compound; space group; system; theory; result
Cr3PdN; P-4m2; no spin; DFT-r2SCAN; mean atomic volume 11.0 Å^3/atom
KTlSe3; Cmc21; -; DFT-HSE06; theoretical bandgap energy 1.05 eV